{"formula": "TiN(111) with a mixed O/OH termination (O:OH = 2:1) filling all sites of the next N layer", "case": "N atom (in C7H18NSi, which has no bond to the surface; bonded to H, 2 C and Si; donating an H bond to O) of reacted trimethyl(pyrrolidino)silane (turned into C7H18NSi (with H from the slab, with no bond to the surface)), adsorbed at a surface density of 1.08 × 10¹⁴ per cm²", "xc": "r2SCAN ΔSCF on r2SCAN+rVV10 geometries", "remark": "its lab check passed, but had no case like this; an idealized termination; other products may be lower", "initial-state term of ΔEB(N 1s) relative to the substrate line [eV]": 2.46}